At the r2SCAN+U level, CaFeO₂ (#141) (remark: the magnetic order is undecided) shows a magnetization M of 1.0 μB/atom.